Calculated properties

According to DFT (r2SCAN), Na16Ba6N [Im-3m, No. 229] has a density of electronic states g(E) within roughly 0.4 eV on either side of the Fermi level of 0.743 states/eV per atom.